First-principles data

Task: estimate the HISS+SOC result for Ti₆CSb in R3̄, #148.
Answer: calculated band gap 0.0 eV

Q: What does rMS-RPBEl give for GaAl₃PAs₃ in Cm, #8?
A: The volume per atom is 23 Å³ per atom.

Q: What does GGA-PBEsol give for the Ti-Co-Ir compound Ti₃Co₂Ir₃ in P6̄2m, #189 (-3.6% uniaxial strain along [0001], other dimensions held)?
A: The DOS within ~0.2 eV of EF is 0.954 states/eV per atom, the strain energy is 19.86 meV per atom and the uniaxial stress σ (positive in tension) is -13.70 GPa.

Q: What does GGA-PBEsol give for strontium silver lithium silicide (SrAgLiSi₂) in I4̄m2, #119?
A: The bulk modulus B0 is 62 GPa.

Task: estimate the HSE06 hybrid DFT result for strontium ruthenium phosphide (SrRuP) in P4/nmm, #129.
Answer: lowest zone-centre optic mode frequency (negative when imaginary) 82.29 cm^-1

Q: What does GGA-PBEsol give for Zn₄OTe₃ in P4̄3m, #215 (-1.5% biaxial strain in the (001) plane)?
A: The strain energy is 1.628 meV per atom and the direction-averaged in-plane stress σip (positive for tension) is -0.888 GPa.

Q: What does r2SCAN+SOC give for the La-Ca-Au-Ag compound LaCaAuAg in F4̄3m, #216?
A: The volume per atom is 26 Å³ per atom.

Task: estimate the rVV10 result for calcium indium chloride (CaIn₂Cl₄) in C2/m, #12.
Answer: E_f -1.7 eV per atom

Task: estimate the PET-OMat-S (machine-learned potential) result for manganese nitride (Mn₂N) in Pnnm, #58.
Answer: lowest zone-centre optic mode frequency (negative when imaginary) 153.5 cm^-1

Task: estimate the HSE06 hybrid DFT result for SrMgPdGe2 in I-4m2.
Answer: calculated band gap 0.0 eV

Q: What does HSE06 hybrid DFT give for the Ni-Ga-Al-In compound Ni₆Ga₄AlIn in I4/mmm, #139?
A: The DOS within ~0.4 eV of EF is 0.287 states/eV per atom and the max. Γ phonon freq. (computed cell) is 262.9 cm^-1.

Q: What does GGA-PBEsol give for gadolinium vanadium oxide (GdVO₄) in P4/nbm, #125?
A: The magnetic moment is 1.2 Bohr magnetons per atom.

Q: What does HSE06 hybrid DFT give for CsRbV2N4 in F-43m?
A: The volume per atom is 17 Å³ per atom.

Q: What does r2SCAN meta-GGA give for Sr2P in I41/amd?
A: The unit cell dimension a is 6.050 angstrom, the lattice parameter c is 13.47 angstrom, the ρ is 2.778 g/cc and the mean distance to the closest neighbouring atom is 3.012 angstrom.

Task: estimate the GGA-PBEsol result for the Mg-Ag-Al compound MgAg₂Al₂ in C2/m, #12 (+3.6% biaxial strain in the (001) plane).
Answer: DOS within ~0.2 eV of EF 0.236 states/eV per atom and direction-averaged in-plane stress σip (positive for tension) 3.529 GPa

Q: What does GGA-PBEsol give for BAl2P2As in I-4m2?
A: The electron effective mass is 0.31 mₑ.